{"compound": "BaGa2Ge2O8", "space_group": "P21/c", "method": "r²SCAN shifted to the HSE06 gap", "refractive index n (λ → ∞)": 1.66, "high-frequency relative permittivity": 2.77, "index of refraction n for 589 nm light": 1.68, "Δn(λ → ∞)": 0.011, "589 nm birefringence": 0.012, "Abbe number (νd)": 50}
{"compound": "Rb2AgCrCl6", "space_group": "P-3m1", "method": "hybrid DFT (HSE06)", "calculated bandgap energy [eV]": 3.13}
{"compound": "La6Fe9Al4As", "space_group": "I4/mcm", "method": "DFT (r2SCAN)", "density of states at the Fermi energy [per eV per atom]": 0.80}
{"compound": "Li₂PbCdF₈", "space_group": "#65", "method": "DFT (r2SCAN)", "formation energy relative to the convex hull [meV per atom]": 73, "cohesion energy [eV/atom]": 3.70, "density [g cm⁻³]": 5.22, "formation energy with SOC [eV/atom]": -2.503}
{"compound": "BaLaMg₁₀", "space_group": "#47", "method": "DFT (r2SCAN)", "density of states at the Fermi energy [per eV per atom]": 0.55}
{"compound": "MgHfPdIn", "space_group": "#216", "method": "DFT (r2SCAN)", "Hf-5d N(EF) per eV per Hf atom": 0.70, "Pd-4d N(EF) per eV per Pd atom": 0.23, "In-5s N(EF) per eV per In atom": 0.028, "In-5p N(EF) per eV per In atom": 0.30}
{"compound": "C16H13NO7Zn", "space_group": "P-1", "method": "r²SCAN+rVV10", "abs(CQ) for Zn [MHz]": 17.8, "max. NQR freq. (Zn) [MHz]": 5.20}
{"compound": "Ba₂CuZrTe₅", "space_group": "#36", "method": "r²SCAN+rVV10", "bulk resistivity times mean free path along the axis where the product is largest [×10⁻¹⁶ Ω m²]": 161}
{"compound": "RbCuIrCl6", "space_group": "C2", "method": "r²SCAN+rVV10", "formation energy relative to the convex hull [meV per atom]": 46, "cohesion energy [eV/atom]": 3.37, "density [g cm⁻³]": 3.80, "formation energy with SOC [eV/atom]": -1.108}
{"compound": "Cs₂Cu(CO₃)₂", "space_group": "#43", "method": "r²SCAN+U", "calculated bandgap energy [eV]": 1.93}
{"compound": "NbPd9Sb2", "space_group": "P4/mmm", "method": "DFT (r2SCAN)", "L* value": 82, "redness (a*)": 0.00, "yellowness (b*)": 4, "chroma C*": 4}
{"compound": "C₂₀H₂₀Cl₂N₄PtS₄", "space_group": "#2", "method": "r²SCAN+rVV10", "2p orbital population per C atom (occupied states)": 2.6, "occupied C 2p band centre relative to the VBM [eV]": -5.59, "3p orbital population per S atom (occupied states)": 4.2, "occupied S 3p band centre relative to the VBM [eV]": -2.84, "3p orbital population per Cl atom (occupied states)": 5.7, "occupied Cl 3p band centre relative to the VBM [eV]": -1.46}